Q: What does DFT-LDA give for YInSc₄N₆ (Cmmm) (remark: doubtful: the gap is so narrow that the bands may be inverted)?
A: The average electron effective mass is 0.25 m_e.

Task: estimate the r2SCAN meta-GGA result for B4PN3 (P-43m).
Answer: average electron effective mass 0.35 m_e

Q: What does revPBE+D3(BJ) give for ordered Ba₀.₂₅Sr₀.₇₅SiN₂ (Cm)?
A: The average electron effective mass is 0.44 m_e.

Task: estimate the r2SCAN meta-GGA result for Cd₆TeS₃Se₂ (Cm).
Answer: average electron effective mass 0.12 m_e

Task: estimate the rVV10 result for an ultrathin sheet of GeBiSbTe₄ (R3m) (layer count 1) (remark: doubtful: the gap is so narrow that the bands may be inverted).
Answer: average electron effective mass 0.09 m_e

Task: estimate the r2SCAN meta-GGA result for ordered MgSi₀.₅Ge₀.₅As₂ (I-4).
Answer: average electron effective mass 0.52 m_e

Task: estimate the r2SCAN meta-GGA result for Ba4Zr2SnPbO12 (I4/mmm).
Answer: average electron effective mass 0.30 m_e

Task: estimate the r2SCAN meta-GGA result for CaMoO₄ (calcium molybdenum oxide) (I4₁/amd).
Answer: average electron effective mass 1.21 m_e